## Sb4O5Br2 in P2_1/c
rev-vdW-DF2 results
magnetic moment per atom: 0.0 μ_B/atom

## La3ZnSn2 intermetallic in Cmcm
r2SCAN+rVV10 results
magnetic moment per atom: 0.2 μ_B/atom

## K3SbTe3 in P2_13
r2SCAN results
magnetic moment per atom: 0.0 μ_B/atom

## NiGeO3 in R-3
r2SCAN results
magnetic moment per atom: 0.0 μ_B/atom